crystal, space group, theory, volume [Å3/atom]
CdHgAsI, No. 160, LDA, 32